{"formula": "Na2FeH4", "sg": "I4/mmm, no. 139", "xc": "rMS-RPBEl", "remark": "doubtful: the cell isn't fully relaxed", "magnetic moment [μ_B/atom]": 0.0}